Simulation summary

orthorhombic ordered AlAs<sub>0.5</sub>Sb<sub>0.5</sub> (Pmm2) by DFT-r2SCAN → directional harmonic mean hole mass ⟨1/m<sub>h</sub>*⟩⁻¹ 0.293 m₀, G<sub>VRH</sub> 37.85 GPa, modulus of elasticity (Hill average) 94.91 GPa, Hill-averaged Poisson ratio 0.254, empirical Vickers hardness estimate 5.716 GPa
orthorhombic ordered CdS₀.₂₅Se₀.₂₅Te₀.₅ (Amm2, orthorhombic) by DFT-PBEsol → directional harmonic mean hole mass ⟨1/m<sub>h</sub>*⟩⁻¹ 0.134 m₀, G<sub>VRH</sub> 14.76 GPa, modulus of elasticity (Hill average) 40.14 GPa, max. Γ phonon freq. (computed cell) 244.1 1/cm, Hill-averaged Poisson ratio 0.360, polycrystalline longitudinal sound velocity 3.462 km/s
monoclinic ordered AgGaSe₀.₅S₀.₅Te (C2, monoclinic) by DFT-PBEsol → directional harmonic mean hole mass ⟨1/m<sub>h</sub>*⟩⁻¹ 0.213 m₀, G<sub>VRH</sub> 17.17 GPa, modulus of elasticity (Hill average) 45.12 GPa, max. Γ phonon freq. (computed cell) 312.9 1/cm, ΔH<sub>mix</sub> relative to AgGaSeTe (I212121) and AgGaSTe (I212121) -1.216 meV/atom, Hill-averaged Poisson ratio 0.314
Sr3S2Se (P-3m1) by revTPSS → directional harmonic mean hole mass ⟨1/m<sub>h</sub>*⟩⁻¹ 0.550 m₀
BaSrSTe (R3m) by rSCAN → directional harmonic mean hole mass ⟨1/m<sub>h</sub>*⟩⁻¹ 0.507 m₀
orthorhombic ZnAsP (I2<sub>1</sub>2<sub>1</sub>2<sub>1</sub>) by AM05 → directional harmonic mean hole mass ⟨1/m<sub>h</sub>*⟩⁻¹ 0.217 m₀
NaGaSe2O8 (C2/m) by DFT-PBEsol → directional harmonic mean hole mass ⟨1/m<sub>h</sub>*⟩⁻¹ 1.968 m₀, G<sub>VRH</sub> 27.31 GPa, modulus of elasticity (Hill average) 65.97 GPa, Hill-averaged Poisson ratio 0.208, polycrystalline longitudinal sound velocity 4.329 km/s
monoclinic TlK<sub>2</sub>RbCl<sub>4</sub> (P2/m) by DFT-PBEsol (remark: doubtful) → directional harmonic mean hole mass ⟨1/m<sub>h</sub>*⟩⁻¹ 1.670 m₀
rhombohedral Ga<sub>4</sub>CdSb<sub>4</sub>Se (R3m) by DFT-r2SCAN → directional harmonic mean hole mass ⟨1/m<sub>h</sub>*⟩⁻¹ 0.069 m₀
In2AlP2As (P3m1) by LDA+SOC → directional harmonic mean hole mass ⟨1/m<sub>h</sub>*⟩⁻¹ 0.144 m₀
monoclinic NbLaSe<sub>4</sub> (P2/c) by r²SCAN+D3(BJ) → directional harmonic mean hole mass ⟨1/m<sub>h</sub>*⟩⁻¹ 0.438 m₀
monoclinic Al<sub>2</sub>Mg<sub>2</sub>CaN<sub>4</sub> (Cm) by DFT (LDA) → directional harmonic mean hole mass ⟨1/m<sub>h</sub>*⟩⁻¹ 1.128 m₀
RbLi2ScSb2 (P-3m1) by DFT (LDA) → directional harmonic mean hole mass ⟨1/m<sub>h</sub>*⟩⁻¹ 0.323 m₀, G<sub>VRH</sub> 24.77 GPa, modulus of elasticity (Hill average) 60.43 GPa, C<sub>11</sub> 85.94 GPa, C<sub>12</sub> 23.10 GPa
HgBiOSe (C2) by DFT-PBEsol → directional harmonic mean hole mass ⟨1/m<sub>h</sub>*⟩⁻¹ 0.923 m₀, G<sub>VRH</sub> 19.27 GPa, modulus of elasticity (Hill average) 48.81 GPa, Hill-averaged Poisson ratio 0.267, polycrystalline longitudinal sound velocity 2.512 km/s
trigonal Cd<sub>2</sub>Mg<sub>2</sub>S<sub>3</sub>Se (P3m1) by GLLB-SC → directional harmonic mean hole mass ⟨1/m<sub>h</sub>*⟩⁻¹ 0.527 m₀
NaAgCl6 (R-3) by M11-L (remark: doubtful: the gap is so narrow that the bands may be inverted) → directional harmonic mean hole mass ⟨1/m<sub>h</sub>*⟩⁻¹ 3.872 m₀
tetragonal AlGaCu<sub>2</sub>Te<sub>4</sub> (I-42m) by DFT-PBEsol (remark: doubtful: the gap is so narrow that the bands may be inverted) → directional harmonic mean hole mass ⟨1/m<sub>h</sub>*⟩⁻¹ 0.126 m₀
triclinic CdRbAsBr<sub>3</sub>Cl<sub>3</sub> (P1) by rev-vdW-DF2 (remark: doubtful) → directional harmonic mean hole mass ⟨1/m<sub>h</sub>*⟩⁻¹ 3.931 m₀
Y2In3Ga3N8 (P3m1) by DFT-PBEsol → directional harmonic mean hole mass ⟨1/m<sub>h</sub>*⟩⁻¹ 0.385 m₀, G<sub>VRH</sub> 41.35 GPa, modulus of elasticity (Hill average) 112.8 GPa, C<sub>11</sub> 213.4 GPa, C<sub>12</sub> 95.65 GPa
monoclinic ZnMg<sub>2</sub>N<sub>2</sub> (C2/m) by DFT-PBEsol (remark: doubtful) → directional harmonic mean hole mass ⟨1/m<sub>h</sub>*⟩⁻¹ 0.377 m₀
rhombohedral Zr<sub>2</sub>BiNaO<sub>6</sub> (R3) by DFT-PBEsol → directional harmonic mean hole mass ⟨1/m<sub>h</sub>*⟩⁻¹ 2.891 m₀, G<sub>VRH</sub> 61.66 GPa, modulus of elasticity (Hill average) 156.9 GPa, C<sub>11</sub> 218.8 GPa, C<sub>12</sub> 93.07 GPa
orthorhombic Al<sub>2</sub>STe<sub>2</sub> (Imm2) by LMBJ (remark: doubtful) → directional harmonic mean hole mass ⟨1/m<sub>h</sub>*⟩⁻¹ 0.792 m₀
In4GaN5 (I-4) by TASK → directional harmonic mean hole mass ⟨1/m<sub>h</sub>*⟩⁻¹ 0.183 m₀
MgHgZnS3 (Imm2) by r²SCAN+D3(BJ)-ATM → directional harmonic mean hole mass ⟨1/m<sub>h</sub>*⟩⁻¹ 0.472 m₀